| Compound | Case | Theory | Remark | Result |
|---|---|---|---|---|
| amorphous InGaO_x (In/Ga = 1/5) | In atom (neighbours O at 2.07, 2.12, 2.13, 2.15 and 2.19 Å; nearest metal Ga at 3.05 Å; 4.55 Å from the defect) at an O vacancy (charge +1; the missing O was bonded to 3 Ga; nearest metals Ga at 1.9 Å, Ga at 2.0 Å, Ga at 2.4 Å, Ga at 2.9 Å and In at 3.7 Å) | r²SCAN | a learned potential made the glass; this form is never the stable one in HSE06 | spin-up minus spin-down s-electron count in the atomic PAW sphere 0.002 electrons; np↑ − np↓ within the atomic PAW sphere 0.001 electrons; nd↑ − nd↓ in the atom's PAW sphere 0.001 electrons |
| amorphous In-Ga-Zn-O (In:Ga:Zn = 1:1:2) | O atom (neighbours Ga at 1.83 Å (which has 4 O), In at 2.03 Å (4 O), In at 2.14 Å (6 O); 4.2 Å from the defect) at an O vacancy holding one H (charge 0; as H on metal; the missing O was bonded to 1 In and 2 Zn; nearest metals Zn at 1.7 Å, Zn at 2.0 Å, In at 2.3 Å, Zn at 3.0 Å and Zn at 3.1 Å) | LAK on r²SCAN geometries | a learned potential made the glass; this form is never the stable one in HSE06 | spin-up minus spin-down s-electron count in the atomic PAW sphere 0.004 electrons; np↑ − np↓ within the atomic PAW sphere 0.058 electrons |
| amorphous GaZnO_x (Ga/Zn = 5/1) | H atom (neighbours Ga at 1.58 Å (which has 3 O), Ga at 1.77 Å (4 O); nearest O at 2.30 and 2.46 Å) at an O vacancy with two H 3.8 and 4.0 Å away (charge +1; as unbonded H and H on metal; the missing O was bonded to 3 Ga; the metals nearest to the vacant site are Ga at 1.7 Å, Ga at 2.1 Å, Ga at 2.5 Å, Ga at 3.0 Å and Ga at 3.4 Å) | HSE06 on r²SCAN geometries | a learned potential made the glass; this form is never the stable one in HSE06 | spin-up minus spin-down s-electron count in the atomic PAW sphere 0.001 electrons |
| non-crystalline InGaZnO₄ | In atom (neighbours O at 2.07, 2.10, 2.17, 2.17 and 2.18 Å; nearest metal Ga at 3.02 Å; 4.96 Å from the defect) at an O vacancy holding one H (charge 0; as H on metal; the missing O was bonded to 3 In and 1 Zn; nearest metals Zn at 1.8 Å, In at 2.2 Å, In at 2.4 Å, In at 2.4 Å and Ga at 3.7 Å) | HSE06 on r²SCAN geometries | a learned potential made the glass; it may ionize in a larger cell; this form is never the stable one in HSE06 | spin-up minus spin-down s-electron count in the atomic PAW sphere 0.003 electrons; np↑ − np↓ within the atomic PAW sphere 0.003 electrons; nd↑ − nd↓ in the atom's PAW sphere 0.001 electrons |
| amorphous In-Ga-Zn-O (In:Ga:Zn = 1:2:1) | Ga atom (neighbours O at 1.83, 1.88 and 1.94 Å; nearest metal Zn at 2.96 Å; 1.9 Å from the defect) with the most spin in its sphere at an O vacancy (charge +1; the missing O was bonded to 3 Ga; nearest metals Ga at 1.8 Å, Ga at 1.9 Å, Ga at 2.2 Å, Zn at 2.8 Å and Ga at 3.5 Å) | HSE06 on r²SCAN geometries | a learned potential made the glass; this form is never the stable one in HSE06 | spin-up minus spin-down s-electron count in the atomic PAW sphere 0.138 electrons; np↑ − np↓ within the atomic PAW sphere 0.127 electrons; nd↑ − nd↓ in the atom's PAW sphere 0.009 electrons |
| amorphous GaZnO_x (Ga/Zn = 2/1) | Zn atom (neighbours O at 1.95, 1.96, 2.03 and 2.46 Å; nearest metal Zn at 3.01 Å; 2.07 Å from the defect) at an O vacancy with one H 3.0 Å away (charge 0; as H on metal; the missing O was bonded to 2 Ga and 2 Zn; the metals nearest to the vacant site are Ga at 1.9 Å, Zn at 2.1 Å, Ga at 2.1 Å, Zn at 3.2 Å and Ga at 3.2 Å) | LAK on r²SCAN geometries | a learned potential made the glass; this form is never the stable one in HSE06 | spin-up minus spin-down s-electron count in the atomic PAW sphere 0.010 electrons; np↑ − np↓ within the atomic PAW sphere 0.011 electrons; nd↑ − nd↓ in the atom's PAW sphere 0.007 electrons |
| amorphous InGaO_x (In/Ga = 2/1) | O atom (neighbours Ga at 1.83 Å (which has 3 O), Ga at 1.95 Å (5 O), In at 2.23 Å (6 O); 2.86 Å from the defect) at an O vacancy (charge +1; the missing O was bonded to 2 In and 1 Ga; nearest metals Ga at 1.8 Å, In at 2.1 Å, In at 2.3 Å, In at 3.2 Å and Ga at 3.3 Å) | r²SCAN | a learned potential made the glass; the structure isn't a minimum in HSE06; it may ionize in a larger cell; this form is never the stable one in HSE06 | spin-up minus spin-down s-electron count in the atomic PAW sphere 0.007 electrons; np↑ − np↓ within the atomic PAW sphere 0.051 electrons |
| amorphous GaZnO_x (Ga/Zn = 1/5) | Ga atom (neighbours O at 1.88, 1.88 and 1.91 Å; H at 2.15 Å; nearest metal Zn at 2.86 Å; 1.57 Å from the defect) with the most spin in its sphere at an O vacancy holding one H (charge 0; as H on metal; the missing O was bonded to 1 Ga and 2 Zn; nearest metals Ga at 1.6 Å, Zn at 1.9 Å, Zn at 1.9 Å, Zn at 2.9 Å and Ga at 3.2 Å) | LAK on r²SCAN geometries | a learned potential made the glass; it may ionize in a larger cell; this form is never the stable one in HSE06 | spin-up minus spin-down s-electron count in the atomic PAW sphere 0.093 electrons; np↑ − np↓ within the atomic PAW sphere 0.077 electrons; nd↑ − nd↓ in the atom's PAW sphere 0.004 electrons |
| amorphous GaZnO_x (Ga/Zn = 1/2) | Zn atom (neighbours O at 1.92, 1.94, 1.99 and 2.05 Å; nearest metal Zn at 2.72 Å; 4.99 Å from the defect) at an O vacancy holding one H (charge 0; as H on metal; the missing O was bonded to 1 Ga and 3 Zn; nearest metals Ga at 1.7 Å, Zn at 2.0 Å, Zn at 2.8 Å, Zn at 3.1 Å and Ga at 3.5 Å) | r²SCAN | a learned potential made the glass; the structure isn't a minimum in HSE06; it may ionize in a larger cell; this form is never the stable one in HSE06 | spin-up minus spin-down s-electron count in the atomic PAW sphere 0.004 electrons; np↑ − np↓ within the atomic PAW sphere 0.001 electrons; nd↑ − nd↓ in the atom's PAW sphere 0.001 electrons |
| amorphous InGaO_x (In/Ga = 1/1) | O atom (neighbours Ga at 1.86 Å (which has 4 O), In at 2.20 Å (6 O), In at 2.30 Å (3 O), In at 2.56 Å (6 O); 5.27 Å from the defect) at an O vacancy holding one H (charge 0; as H on metal; the missing O was bonded to 3 In and 1 Ga; nearest metals Ga at 2.1 Å, In at 2.5 Å, In at 2.7 Å, In at 3.2 Å and In at 3.2 Å) | r²SCAN | a learned potential made the glass; this form is never the stable one in HSE06 | spin-up minus spin-down s-electron count in the atomic PAW sphere 0.005 electrons; np↑ − np↓ within the atomic PAW sphere 0.049 electrons |
| amorphous In-Ga-Zn-O (In:Ga:Zn = 2:1:2) | Zn atom (neighbours O at 1.90, 1.92 and 1.95 Å; nearest metal Ga at 2.88 Å; 1.6 Å from the defect) at an O vacancy with one H 3.8 Å away (charge 0; as H on metal; the missing O was bonded to 2 In and 1 Zn; the metals nearest to the vacant site are Zn at 1.6 Å, Ga at 1.8 Å, Zn at 2.2 Å, Zn at 3.1 Å and In at 3.1 Å) | HSE06 on r²SCAN geometries | a learned potential made the glass; this form is never the stable one in HSE06 | spin-up minus spin-down s-electron count in the atomic PAW sphere 0.024 electrons; np↑ − np↓ within the atomic PAW sphere 0.041 electrons; nd↑ − nd↓ in the atom's PAW sphere 0.015 electrons |
| non-crystalline In₂O₃ | In atom (neighbours O at 2.11, 2.14, 2.14, 2.19 and 2.35 Å; nearest metal In at 3.09 Å; 2.5 Å from the defect) at an O vacancy holding one H (charge 0; as H on metal; the missing O was bonded to 4 In; nearest metals In at 2.4 Å, In at 2.5 Å, In at 2.5 Å, In at 2.5 Å and In at 2.6 Å) | LAK on r²SCAN geometries | a learned potential made the glass; it may ionize in a larger cell; this form is never the stable one in HSE06 | spin-up minus spin-down s-electron count in the atomic PAW sphere 0.016 electrons; np↑ − np↓ within the atomic PAW sphere 0.021 electrons; nd↑ − nd↓ in the atom's PAW sphere 0.010 electrons |
| amorphous In-Ga-Zn-O (In:Ga:Zn = 5:1:3) | In atom (neighbours O at 2.07, 2.12, 2.15 and 2.23 Å; nearest metal Ga at 2.98 Å; 2.04 Å from the defect) with the most spin in its sphere at an O vacancy with one H 2.3 Å away (charge 0; as H on metal; the missing O was bonded to 3 In and 1 Zn; the metals nearest to the vacant site are In at 1.9 Å, In at 2.0 Å, In at 2.7 Å, Zn at 2.7 Å and In at 3.4 Å) | LAK on r²SCAN geometries | a learned potential made the glass; the structure isn't a minimum in HSE06; this form is never the stable one in HSE06 | spin-up minus spin-down s-electron count in the atomic PAW sphere 0.052 electrons; np↑ − np↓ within the atomic PAW sphere 0.064 electrons; nd↑ − nd↓ in the atom's PAW sphere 0.008 electrons |
| amorphous InGaO_x (In/Ga = 1/2) | O atom (neighbours Ga at 1.87 Å (which has 4 O), Ga at 1.92 Å (4 O), In at 2.13 Å (4 O); 4.08 Å from the defect) at an O vacancy holding one H (charge 0; as H on metal; the missing O was bonded to 4 In; nearest metals In at 2.0 Å, In at 2.3 Å, In at 2.4 Å, Ga at 3.4 Å and Ga at 3.6 Å) | LAK on r²SCAN geometries | a learned potential made the glass; it may ionize in a larger cell; this form is never the stable one in HSE06 | spin-up minus spin-down s-electron count in the atomic PAW sphere 0.014 electrons; np↑ − np↓ within the atomic PAW sphere 0.029 electrons |
| amorphous In-Ga-Zn-O (In:Ga:Zn = 10:1:1) | In atom (neighbours O at 2.02, 2.10, 2.11, 2.12 and 2.33 Å; nearest metal In at 3.09 Å; 4.46 Å from the defect) at an O vacancy (charge +1; the missing O was bonded to 3 In; nearest metals In at 2.2 Å, In at 2.3 Å, In at 2.8 Å, Zn at 3.6 Å and In at 3.7 Å) | LAK on r²SCAN geometries | a learned potential made the glass; it may ionize in a larger cell; this form is never the stable one in HSE06 | spin-up minus spin-down s-electron count in the atomic PAW sphere 0.003 electrons; np↑ − np↓ within the atomic PAW sphere 0.002 electrons; nd↑ − nd↓ in the atom's PAW sphere 0.001 electrons |
| amorphous In-Ga-Zn-O (In:Ga:Zn = 1:4:1) | O atom (neighbours Ga at 1.87 Å (which has 5 O), Ga at 1.90 Å (4 O), Ga at 1.90 Å (3 O); 2.95 Å from the defect) at an O vacancy with one H 2.3 Å away (charge 0; as H on metal; the missing O was bonded to 1 In and 2 Ga; the metals nearest to the vacant site are Ga at 1.7 Å, Ga at 2.0 Å, In at 2.2 Å, Zn at 3.1 Å and Ga at 3.2 Å) | LAK on r²SCAN geometries | a learned potential made the glass; this form is never the stable one in HSE06 | spin-up minus spin-down s-electron count in the atomic PAW sphere 0.007 electrons; np↑ − np↓ within the atomic PAW sphere 0.046 electrons |
| amorphous In-Ga-Zn-O (In:Ga:Zn = 2:3:1) | In atom (neighbours O at 2.09, 2.09, 2.10, 2.12 and 2.27 Å; nearest metal Zn at 3.25 Å; 4.39 Å from the defect) at an O vacancy holding one H (charge 0; as H on metal; the missing O was bonded to 1 In, 2 Ga and 1 Zn; nearest metals Ga at 1.9 Å, Zn at 2.1 Å, Ga at 2.5 Å, In at 2.7 Å and Ga at 3.3 Å) | HSE06 on r²SCAN geometries | a learned potential made the glass; it may ionize in a larger cell; this form is never the stable one in HSE06 | spin-up minus spin-down s-electron count in the atomic PAW sphere 0.012 electrons; np↑ − np↓ within the atomic PAW sphere 0.004 electrons; nd↑ − nd↓ in the atom's PAW sphere 0.000 electrons |
| amorphous In-Ga-Zn oxide (In:Ga:Zn = 1:1:4) | Zn atom (neighbours O at 1.92, 2.02 and 2.14 Å; H at 1.60 Å; nearest metal Zn at 2.99 Å; 1.6 Å from the defect) at an O vacancy holding one H (charge 0; as H on metal; the missing O was bonded to 1 Ga and 2 Zn; nearest metals Zn at 1.7 Å, Ga at 1.8 Å, Zn at 2.1 Å, Zn at 3.1 Å and Zn at 3.2 Å) | LAK on r²SCAN geometries | a learned potential made the glass; it may ionize in a larger cell; this form is never the stable one in HSE06 | spin-up minus spin-down s-electron count in the atomic PAW sphere 0.009 electrons; np↑ − np↓ within the atomic PAW sphere 0.014 electrons; nd↑ − nd↓ in the atom's PAW sphere 0.008 electrons |